MACE-MPA-0+D3(BJ) (machine-learned potential) run on LuBiAl2O6 (lutetium bismuth aluminum oxide) (space group P4/mmm, tetragonal), at 2.5 gigapascals finished: lowest optical phonon at the zone centre (negative if imaginary) = -257.8 cm⁻¹